Hf3ZrNi4Ga2Sb2 (C2)
functional: HSE
calculated Eg: 0.64 eV

TaNb6C3N4 (Cm), neutral B interstitial, 42-atom cell
functional: GGA-PBEsol
electronic DOS in a window of about ±0.4 eV centered on the Fermi energy: 0.360 states/eV per atom